Simulation summary

According to HSE06 on r²SCAN geometries, cubic gallium antimonide (space group F$\bar{4}$3m, no. 216) (relaxed [111] tensile loading at a fixed hydrostatic pressure of −2 GPa, stress and strain measured from equilibrium at that pressure) (remark: not checked against measurements) has an ideal tensile strength estimated at the r2SCAN peak strain of 7.54 GPa.
At the DFT-PBEsol level, an ordered alloy formed by replacing 1 out of every 16 Ge atoms with Bi in germanium (space group Fd$\bar{3}$m, no. 227) (neutral Ge$_{15}$Bi supercell, space group F$\bar{4}$3m, uniaxial tension along [111], all other stress components relaxed) (remark: not checked against measurements; earlier instabilities weren't tested) shows an ideal tensile strength (first maximum of the true stress) of 10.9 GPa, an engineering strain corresponding to the ideal tensile strength of 17.5 % and a relative change in theoretical tensile strength σ$_{th}$ vs. the pure host of -19.9 %.